First-principles data

Task: estimate the r2SCAN result for cubic Pd2AuHg in Fm-3m.
Answer: magnetization M 0.0 μB per atom

Task: estimate the r2SCAN result for HgSiN2 in Pna21.
Answer: largest eigenvalue of κ_lat (r2SCAN, phonon BTE, T = 300 K) 5.56 W m⁻¹ K⁻¹